Calculated properties

| crystal | system | theory | remark | ⁶⁷Zn nuclear quadrupole coupling constant C_Q (mean absolute value, 8 sites with Zn in that position) [MHz] | lower end of the range of ⁶⁷Zn C_Q magnitudes across 8 sites occupied by zinc [MHz] | ⁶⁷Zn NMR quadrupolar coupling magnitude abs(C_Q), highest of 8 Zn sites [MHz] | variability (1 SD) in the magnitude of the ⁶⁷Zn QCC (C_Q) across 8 Zn-occupied sites [MHz] | mean absolute ⁷¹Ga quadrupolar coupling constant C_Q over 7 sites where that atom is Ga [MHz] | minimum magnitude of C_Q(⁷¹Ga) over 7 such Ga sites [MHz] |
|---|---|---|---|---|---|---|---|---|---|
| a-InGaZnO$_{4}$ (low density, 5.24 g/cc) | metal with a share of the trapped electrons at an O vacancy holding one H (charge -1; with two electrons trapped on metals) | LAK on r2SCAN geometries | such values missed their lab check; a learned potential made the glass; some sites may ionize in a larger cell; most sites are probably less stable than at charge +1 | 22.9 | 9.1 | 47.0 | 13.1 | 23.0 | 8.6 |